First-principles data

crystal & functional & remark & Allen-Feldman thermal conductivity at room temperature [W m⁻¹ K⁻¹] & thermal diffusivity at room temperature [mm²/s] \\
\hline
amorphous Nb63Ti37 oxide & r2SCAN+rVV10 & a learned potential made the glass; this method failed its lab check; its conductivities tend to be low & 0.913 & 0.396 \\
amorphous Sn$_{0.65}$Si$_{0.25}$In$_{0.1}$O$_{1.95}$ & r2SCAN+rVV10 & a learned potential made the glass; this method failed its lab check; its conductivities tend to be low & 0.692 & 0.300 \\
amorphous silicon aluminum oxynitride (Al/(Si+Al) = 0.18, N/(N+O) = 0.73) & r2SCAN+rVV10 & a learned potential made the glass; this method failed its lab check; its conductivities tend to be low & 1.30 & 0.632 \\
amorphous Ta$_{0.5}$Ti$_{0.5}$O$_{2.25}$ & r2SCAN+rVV10 & a learned potential made the glass; this method failed its lab check; its conductivities tend to be low & 0.840 & 0.345 \\
amorphous Mg38Al31Si20Na11 oxide & r2SCAN+rVV10 & a learned potential made the glass; this method failed its lab check; its conductivities tend to be low & 1.13 & 0.485 \\
amorphous Ga30Si11Te59 & r2SCAN+rVV10 & a learned potential made the glass; this method failed its lab check; its conductivities tend to be low & 0.142 & 0.119 \\
amorphous Ta$_{0.51}$Ti$_{0.28}$Al$_{0.16}$Nb$_{0.05}$O$_{2.2}$ & r2SCAN+rVV10 & a learned potential made the glass; this method failed its lab check; its conductivities tend to be low & 0.788 & 0.340 \\
amorphous Te$_{0.88}$Ge$_{0.12}$ & r2SCAN+rVV10 & a learned potential made the glass; this method failed its lab check; its conductivities tend to be low & 0.136 & 0.120 \\